First-principles data

bare (110)-oriented surface of rutile-structured TiO2, C atom (in CHO2; bonded to H and 2 O) of reacted HCOOH (split into CHO2 (on Ti) and H (on O)), at a coverage of 0.87/nm² | r2SCAN ΔSCF on r2SCAN+rVV10 geometries (remark: not checked against measurements; other products may be lower) | initial-state part of the C 1s shift (relative to C bonded to H and 2 O in gaseous HCOOH) 1.27 eV
bare Cu(111), C atom (bonded to 3 H and C; one of 2 alike) of intact adsorbed iPrOH, coverage 1.14 per nm² | r2SCAN ΔSCF on r2SCAN+rVV10 geometries (remark: not checked against measurements) | initial-state part of the C 1s shift (relative to C bonded to 3 H and C in gaseous iPrOH, a mean over 2 such atoms, after adding the adsorbate-free surface's work function) 1.04 eV
bare Co(0001) slab, C atom (bonded to 2 H and 2 C; one of 2 alike) of intact adsorbed butanal, at a coverage of 1.19/nm² | r2SCAN ΔSCF on r2SCAN+rVV10 geometries (remark: not checked against measurements) | initial-state part of the C 1s shift (relative to C bonded to 2 H and 2 C in gaseous butanal, a mean over 2 such atoms, after adding the adsorbate-free surface's work function) 0.72 eV